DFT results

With PBE+D3, we obtain for a 2D form of ordered In0.5Ga0.5Se (space group R3m, no. 160) (2 layers) a computed band gap E_g of 1.0 eV.
With LDA, we obtain for a (010)-oriented surface of ordered Ga0.75Al0.25N (space group Cm, no. 8) (6.3 Å film) an average nearest-neighbor distance ⟨d_NN⟩ of 1.837 Å, a z_max − z_min of the slab's atomic positions of 4.777 Å and a minimum distance between any two atoms of 1.773 Å.